First-principles data

Compound; Space group; Method; Wire-grid polarizer extinction ratio at 248 nm [dB]; WGP transmittance at 248 nm [%]
KInTe2; I4/mcm; Meep, on r²SCAN+rVV10 with the gap of HSE06; 44.9; 39